crystal, case, theory, remark, free-surface segregation energy from a substitutional site in bulk Rh (negative if bound) (solute on the TiN fracture surface) [eV]
Mn segregant at the N-terminated Rh(111)/TiN(111) coincidence interface, "one impurity atom per 1.00 nm², near-coincidence match of 16:13 surface cells, in-plane rotation 13.9°, misfit accommodated by straining TiN -0.4% and -0.4%", r2SCAN, "not checked against measurements; an idealized interface, with no sites tried inside the TiN; the host has moments that may be an artifact", -0.72